First-principles data

| Compound | Space group | System | Method | Remark | Weakest principal component of the ¹H hyperfine interaction [MHz] | Middle principal ¹H HFC value by magnitude [MHz] | ¹H A-tensor principal component of greatest magnitude [MHz] |
|---|---|---|---|---|---|---|---|
| theta-Al2O3 | - | substitutional fluorine impurity at the oxygen site neighboring hydrogen at an interstitial site, charge +1, spin 1/2, on the O site with 3 Al at a mean 1.83 Å, about C1 symmetry, nucleus: H with 1 O at 1.44 Å, part of the defect and with the most spin | HSE06 | this charge is never the stable one | 769 | 781 | 810 |
| tetragonal ZrSiO4 | #141 | substitutional aluminum impurity at the silicon site neighboring hydrogen at an interstitial site, charge +1, spin 1/2, about C1 symmetry, nucleus: H with 1 O at 0.98 Å and 1 Zr at 2.53 Å, part of the defect, 2.53 Å from the atom with the most spin | HSE06 | - | -1.77 | -4.87 | 8.02 |